When Ba2O6PY [#225] is calculated with r²SCAN, the electronic permittivity is 4.14. Measurements on O2Ti (rutile, P42/mnm) find an electronic permittivity of 7.37 (weighted mean over directions). When O2Ti-II is calculated with r²SCAN, the electronic permittivity is 6.69. When Li2Mg2O6Te [#12] is calculated with r²SCAN, the electronic permittivity is 3.01, the lowest optical vibration is 133 cm⁻¹, the highest vibration at Γ, with the longitudinal shift is 752 cm⁻¹ and the frequency of Li in step with its own copies is 314 cm⁻¹. When AsF6Na [#87] is calculated with r²SCAN, the electronic permittivity is 1.73, the lowest optical vibration at Γ is 15 cm⁻¹ and the highest vibration at Γ, with the longitudinal shift is 734 cm⁻¹. We ran r²SCAN on AlF6Na3 [#225] and found that its electronic permittivity is 1.82. When GePb7S8 [#198] is calculated with r²SCAN, the electronic permittivity is 11.10. We ran r²SCAN on F4K3Na [#42] and found that its electronic permittivity is 1.91, its lowest optical vibration is 90 cm⁻¹, its highest vibration at Γ, with the longitudinal shift is 361 cm⁻¹ and its frequency of Na with the other atoms held is 172 cm⁻¹. When As3H7O18SiTa2 [#1] is calculated with r²SCAN, the electronic permittivity is 3.16, the lowest optical vibration at Γ is 69 cm⁻¹ and the highest vibration at Γ, with the longitudinal shift is 3717 cm⁻¹. When In2O4Sr [#227] is calculated with HSE06, the electronic permittivity is 3.56, the lowest optical vibration at Γ is 101 cm⁻¹ and the highest vibration at Γ, with the longitudinal shift is 606 cm⁻¹. We ran HSE06 on B3Ba2IS6 [#155] and found that its electronic permittivity is 3.63, its lowest optical vibration at Γ is 36 cm⁻¹ and its highest vibration at Γ, with the longitudinal shift is 969 cm⁻¹. In the lab, O5V2 (Pmmn) shows an electronic permittivity of 4. We ran r²SCAN on zeta-O5V2 and found that its electronic permittivity is 5.01, its lowest optical vibration is 80 cm⁻¹, its highest vibration at Γ, with the longitudinal shift is 1132 cm⁻¹, its largest principal refractive index is 2.47 and its largest principal Born charge of V is 7.08 e. When orthorhombic perovskite NaO3Pa is calculated with r²SCAN, the electronic permittivity is 4.17, the lowest optical vibration at Γ is 49 cm⁻¹, the highest vibration at Γ, with the longitudinal shift is 785 cm⁻¹ and the mean frequency of the polar vibrations is 121 cm⁻¹.